Computed values

formula & symmetry & system & functional & remark & result \\
\hline
WN & #221 & tungsten-site magnesium (Mg$_{W}$), rich limits from the elemental reference phases or the onset of spontaneous vacancy formation, neglecting secondary compound phases & RPBE on r2SCAN geometries & not checked against measurements & solution energy of Mg under W-rich conditions, relative to bulk Mg 1.16 eV; solution energy of Mg under N-rich conditions, relative to bulk Mg 0.68 eV \\
Ru2Al3 & I4/mmm & Ar trapped at a vacancy of Al, the lowest of the inequivalent Al sites & r2SCAN & not checked against measurements; the small cell strains the interstitial, raising its energy & log10 of the vacancy-to-host-atom ratio at which half of the argon is trapped at 100 °C -74.1; log10 of the vacancy-to-host-atom ratio at which half of the argon is trapped at 400 °C -41.4; log10 of the vacancy-to-host-atom ratio at which half of the argon is trapped at 800 °C -26.3 \\
N substituting for O near the a-HfO$_{2}$/a-InGa$_{3}$Zn$_{2}$O$_{8}$ interface & - & site with 2 Ga and 1 In neighbors in amorphous InGa$_{3}$Zn$_{2}$O$_{8}$, 2.3 Å away from interface 1 & HSE06 & one site in one model; includes a wider rearrangement of the stack; not converged with the cell's size; its depth differs with its charge; this method missed its lab check; includes rebonding & vertical trap level E$_{T}$ − E$_{V}$(a-InGa$_{3}$Zn$_{2}$O$_{8}$) for charge +5 → +4 2.68 eV; E(q = +4, geometry of q = +5) − E(q = +4, relaxed geometry) 1.68 eV; mass-weighted distortion ΔQ (+5/+4) 4.9 amu^½ Å \\
(101)-oriented alpha-cristobalite SiO$_{2}$ with 4.9 Q3 Si-OH surface sites per nm² & - & loss peak (mostly the O-H stretch of weakly hydrogen-bonded OH bonded to Si) in the infrared difference spectrum (after less before, reacting groups only, field normal to the surface, 20 cm-1 line width) of the step O-HfBr3* + H2O → O-HfBr2(OH)* + HBr (earlier: HfBr4 binds at O-H and loses Br as HBr), 1.6 nm² surface cell & r2SCAN+rVV10 & not checked against measurements; the product may have lower forms & IR intensity loss per cell (equivalent single line of the same peak height) 91 km/mol \\
ordered AlSb$_{0.5}$As$_{0.5}$ & #115 & tantalum at an interstitial site (Ta$_{i}$), ordered alloy & HSE06 & a lower state may be missing; this method missed its lab check on levels & E$_{ZPL}$ (hole capture, initial charge +1) 0.75 eV; E$_{rel}$ (h⁺ capture at q = +1) 0.15 eV; average phonon energy for hole capture in charge state +1 35 meV; Huang–Rhys factor S (lower bound, hole capture, q = +1) 4.2; classical activation energy for non-radiative capture of a hole by the defect with charge +1 0.62 eV; luminescence peak if a centre of charge +1 captures a hole radiatively 0.61 eV \\
O_i near the a-HfO$_{2}$/a-InGaZnO$_{4}$ interface & - & 0.8 Å into the amorphous InGaZnO4 from interface 2, bonded to 1 Hf + 1 In + 1 O at charge +1, bonded to 1 Ga + 2 Hf at charge -2, Fermi level at the VBM of amorphous InGaZnO4, against O2 molecules & HISS & one site in one model; not checked against measurements & defect formation energy in charge state +1 -1.92 eV; defect formation energy in charge state 0 0.11 eV \\
elementary step HI_ad → H_ad + I_ad on the Mo(110) surface in the presence of 2.9 coadsorbed (CH$_{3}$)$_{3}$CN per nm² & - & supercell area of 1.75 nm² & harmonic transition-state theory on RPBE//rev-vdW-DF2 & the saddle is mainly another motion than the bond's breaking; the reactant is unbound in this method, so this means little & 200 °C forward rate constant, log10(k/s⁻¹) 11.8; 300 °C forward rate constant, log10(k/s⁻¹) 11.9; 400 °C forward rate constant, log10(k/s⁻¹) 12.0 \\
hydroxylated α-Al$_{2}$O$_{3}$(0001) with a bridging OH density of 15.3 nm⁻² & - & those unreacted O-H bonds that were held in place (16 per cell) around the step O-H* + RuCp2 → O-Ru(C5H5)* + CpH, 1.4 nm² surface cell & finite-field PBEsol & not checked against measurements; the product may have lower forms; each bond is taken as a local mode & summed IR stretch intensity (after the step, E ⊥ surface) 85 km/mol \\
coherent epitaxial film of Al$_{0.25}$Ga$_{0.75}$As on the (001) surface of GaAs & - & As atom (bonded to 3 Ga at 2.43 to 2.44 Å and 1 Al at 2.44 Å; 2.8 Å from the defect's centre; 5.0 Å into the Al0.25Ga0.75As from the interface) at interstitial H (charge -1; 4.8 Å into the Al0.25Ga0.75As from the interface) in a stack & PBEsol ΔSCF on HSE06 geometries & atoms' shifts narrowly missed their lab check; one small model of the interface; the alloy is an ordered stand-in & E$_{B}$(As 3d, with defect) − E$_{B}$(As 3d, same atom without defect) -0.37 eV; initial-state contribution to the As 3d core-level shift relative to the same atom without the defect -0.37 eV; final-state component of the As 3d CLS vs. the same atom in the defect-free cell 0.00 eV \\
gas-phase dissociative electron attachment e⁻ + Cu(nacnac)(N2) → Cu(N2) + nacnac⁻ & - & nacnac: N,N'-dimethyl-2,4-pentanediiminato & B2GP-PLYP-D3(BJ)//ωB97X-D3(BJ) & not checked against measurements; a ligand is only loosely held, with no true bond & thermochemical threshold at 0 K 2.62 eV \\
the reaction AlCpI2* → AlCpI* + I* on Al/Co-terminated CoAl(110) & - & - & rev-vdW-DF2 & this method missed its lab check; a bond is so stretched that an adsorbate may be little more than its pieces; an adsorbate's ring lies on the surface, and has nearly left its metal; close to its periodic image, so may depend on the cell's size & barrier height from the adsorbed reactant to the transition state 0.43 eV \\
bare rutile TiO2(110) & - & ordered monolayer of the carboxylic acid C12H24O2 (R-COOH → RCOO* + H*, R = undecyl, H* on a surface anion), 2.61 molecules per nm², 1 per cell & optB88-vdW on rev-vdW-DF2 geometries & not checked against measurements; sensitive to the slab's thickness & grafting energy per molecule from the vapour onto the ungrafted surface (favourable when negative) -2.96 eV \\
HCHO* → CH$_{2}$* + O* on Ru(0001) with 3.1 Me-amd per nm² & - & 1.59 nm² cell, Me-amd: N,N'-dimethylacetamidinate & r2SCAN+rVV10//rev-vdW-DF2 & not checked against measurements & reaction energy at infinite separation of the adsorbed species -1.18 eV \\
amorphous 1:1:4 indium-gallium-zinc oxide & - & O atom (neighbours Ga at 1.86 Å (which has 4 O), Zn at 1.92 Å (4 O), In at 2.09 Å (6 O)), no defects, quench #5, broadening = 1 eV, energy calibrated to expt. ZnO peak & r2SCAN with half a core hole & not checked against measurements; a learned potential made the glass & O K-edge σ$_{abs}$ at peak 1 of 2 0.78 Mb; σ$_{abs}$ at O K-edge peak 2 of 2 1.48 Mb \\
Cl-modified Al(110) (13.3 Cl nm⁻² added to the bare surface) & - & recoil ejection of AlCl from the surface, kick along the outward normal to the group fragment of 1 Al and 1 Cl as a whole with ligands that it shared with its neighbours, which has 6 Al-Al and 1 Cl-Al bonds to the surface and whose Al lies 5.69 Å below the highest atom, 0.90 nm² cell at 0 K & r2SCAN+rVV10 on r2SCAN geometries & the same calculation in r2SCAN missed its lab check on differences between elements' cohesive energies & frozen-atom removal energy (to take neutral fragment of 1 Al and 1 Cl far away with every atom frozen) 4.39 eV \\
Ni2Al3 & P-3m1 & Cr migration by the vacancy mechanism, on Ni's site, paired with a vacancy of Ni & RPBE on r2SCAN geometries & not checked against measurements & solute–vacancy binding enthalpy at 0 K (positive when the pair is bound) 0.33 eV \\
bare β-Ga2O3(010) & - & ordered monolayer of C6H6O (R-OH → RO* + H*, R = phenyl, H* on a surface anion) & optB88-vdW on rev-vdW-DF2 geometries & not checked against measurements; the uncoated surface has a lower, rebuilt form; a small difference, which magnifies errors; at one density or more, includes a rearrangement of the surface & ΔE per added molecule (1.46 → 2.91 molecules/nm², ΔE < 0 favorable) -2.1 eV \\
amorphous In-Ga-O with In:Ga = 1:1 & - & Ga atom (bonded to 4 O; 2.34 Å from the defect) at two interstitial H from a split H2 (charge 0; as one H on metal and a hydroxyl; the metals nearest to either H are In at 1.8 Å, Ga at 2.3 Å, In at 2.7 Å, In at 2.7 Å and In at 2.8 Å) & r2SCAN & such values missed their lab check; a learned potential made the glass & ⁷¹Ga QCC (C_Q) 21.0 MHz; asymmetry parameter η of the electric field gradient tensor 0.83 \\
Ni$_{2}$Si & #62 & W impurity, rich limits from the elemental reference phases or the onset of spontaneous vacancy formation, neglecting secondary compound phases & optB86b-vdW on r2SCAN geometries & the same calculation in r2SCAN missed its lab check & equilibrium E$_{a}$ for Ni-vacancy-assisted diffusion from the ground-state site, Ni-rich 3.07 eV; Q (V_Ni mechanism, equilibrium, Si-rich, from the most stable site) 1.98 eV \\
the aqueous cleavage of the Ge-Si bond of GeH2(OH)-SiH3 (a cluster model of SiGe) by HF with H3O⁺ & - & 3 further explicit waters, etchant at 1 mol/L, its parts already together, direct path with no adduct & PBE0-D3(BJ)/SMD//B3LYP-D4 & this method missed its lab check; the change with temperature is unreliable; ωB97M-V's barriers for Ge and SiGe are far above those from measured etch rates & common logarithm of the transition-state theory (TST) rate per bond per second with 1 molar pre-associated etchant at 80 °C -13.1 \\
SiC & P63mc & S on C's site at the Si core of the basal 90° Shockley partial, 4H polytype, Burgers vector 1/3⟨1-100⟩, line along ⟨11-20⟩, glide plane (0001), core structure: glide set, with the single-period reconstruction, one defect per 12.3 Å of line & dielectric-dependent r2SCAN hybrid on r2SCAN geometries & the same calculation in r2SCAN missed its lab check in Si & segregation energy to the dislocation for charge state +2, sign chosen so that positive means attraction 1.34 eV \\
ZrB$_{2}$ & #191 & Mn impurity, rich limits from the elemental reference phases or the onset of spontaneous vacancy formation, neglecting secondary compound phases & PBEsol on r2SCAN geometries & not checked against measurements; may not be converged with the cell's size; this route is in doubt & Zr-rich equilibrium activation enthalpy of interstitial diffusion, with its most stable site as the zero of energy 5.76 eV; B-rich equilibrium activation enthalpy of interstitial diffusion, with its most stable site as the zero of energy 8.63 eV \\
unmodified NiAl (110) surface & - & ordered monolayer of the phosphonic acid C7H9O3P (R-PO(OH)2 → RPO3H* + ½ H2, R = benzyl), packing density 3.46 molecules/nm², 2 per supercell & rev-vdW-DF2 & - & mean count of surface attachment bonds 2 per molecule; average O–Al bond length (molecule–surface) 1.90 Å \\
in-plane O_Te–O_Te neighbour pair in unsupported monolayer 2H-MoTe$_{2}$ & - & - & rev-vdW-DF2 & not checked against measurements & formation enthalpy of the neutral defect with respect to O$_{2}$(g) and Te(s) -3.77 eV \\